Computed values

* copper zinc oxide Cu2ZnO4 (No. 141): r2SCAN+U+rVV10 density 5.70 g/cm³, energy above competing phases 79 meV/atom
* ordered Hf0.5Ti0.5C (No. 166): PBEsol density 9.38 g/cm³, energy above competing phases 46 meV/atom, states at Fermi level 0.15 per eV per atom
* Zr-Cu-Al compound Zr2Cu2Al (No. 65): r²SCAN density 6.63 g/cm³, energy above competing phases 33 meV/atom, cohesive energy 4.87 eV/atom, states at Fermi level 0.71 per eV per atom
* Pr-Ag-Cd compound PrAgCd (No. 62), spin-paired calculation: r²SCAN density 8.09 g/cm³, states at Fermi level 0.581 per eV per atom
* rubidium praseodymium cadmium telluride RbPrCdTe3 (No. 63): r2SCAN+rVV10 density 5.43 g/cm³, energy above competing phases -1 meV/atom
* Ti5Al2C2N (No. 166): r²SCAN density 4.28 g/cm³, energy above competing phases 7 meV/atom, cohesive energy 6.10 eV/atom, states at Fermi level 0.41 per eV per atom
* gallium bismuth telluride Ga2BiTe (No. 141): r2SCAN+rVV10 density 7.83 g/cm³, energy above competing phases 163 meV/atom, cohesive energy 2.82 eV/atom, states at Fermi level 0.38 per eV per atom
* hafnium molybdate (No. 163): r2SCAN+D4 density 4.82 g/cm³, energy above competing phases -2 meV/atom
* orthorhombic gadolinium manganite: r²SCAN density 7.46 g/cm³, energy above competing phases -41 meV/atom, cohesive energy 6.13 eV/atom
* carbon monoxide (No. 62): r2SCAN+rVV10 density 1.16 g/cm³, energy above competing phases 691 meV/atom, cohesive energy 5.63 eV/atom; vs experimental value: CO (solid): density = 0.929 g/cm³
* titanium tin oxide TiSn2O4 (No. 135): r²SCAN density 5.38 g/cm³, energy above competing phases 23 meV/atom, cohesive energy 5.43 eV/atom
* Th-Ni-Sn compound Th3Ni3Sn4 (No. 220): r²SCAN density 9.94 g/cm³, energy above competing phases 20 meV/atom, cohesive energy 5.12 eV/atom, states at Fermi level 1.08 per eV per atom
* FeCoGe4 (I422): r²SCAN density 7.89 g/cm³, energy above competing phases 193 meV/atom, cohesive energy 4.04 eV/atom, states at Fermi level 0.44 per eV per atom
* AgCuIn2Sn2S8 (No. 20): r2SCAN+rVV10 density 4.95 g/cm³, energy above competing phases 6 meV/atom, cohesive energy 3.74 eV/atom
* delafossite AgAlO2 (R-3m): r²SCAN density 6.30 g/cm³, energy above competing phases -59 meV/atom, cohesive energy 5.21 eV/atom
* manganese cobalt germanide Mn6Co5Ge (No. 65): r²SCAN density 7.96 g/cm³, energy above competing phases 43 meV/atom, cohesive energy 4.10 eV/atom, states at Fermi level 0.56 per eV per atom
* Y6GaSe2S3 (No. 12): r2SCAN+rVV10 density 5.23 g/cm³, energy above competing phases 10 meV/atom, cohesive energy 5.64 eV/atom, states at Fermi level 0.34 per eV per atom
* lithium gallium fluoride Li4GaF7 (No. 2): r2SCAN+rVV10 density 3.22 g/cm³, energy above competing phases 33 meV/atom, cohesive energy 4.42 eV/atom
* Y7GaCr8Te8O48 (No. 2): r2SCAN+U density 5.55 g/cm³, energy above competing phases 24 meV/atom
* Cu-Hf-Ga compound Cu2HfGa (No. 225): r2SCANh density 10.77 g/cm³, energy above competing phases 68 meV/atom
* magnesium indium selenide (No. 166): r2SCAN+rVV10 density 4.98 g/cm³, energy above competing phases -11 meV/atom, cohesive energy 3.47 eV/atom
* antiperovskite Mn3ZnN (Pm-3m): r2SCAN+rVV10 density 6.65 g/cm³, energy above competing phases -19 meV/atom, cohesive energy 3.76 eV/atom, states at Fermi level 0.54 per eV per atom
* Mg-Al compound Mg4Al3 (No. 191): r²SCAN density 2.13 g/cm³, energy above competing phases 39 meV/atom, cohesive energy 2.50 eV/atom, states at Fermi level 0.43 per eV per atom; vs experimental value: Mg4Al3 (phase not stated): density = 2.15 g/cm³
* Ca16SnGe15O48 (P-1): r2SCANh density 5.23 g/cm³, energy above competing phases 68 meV/atom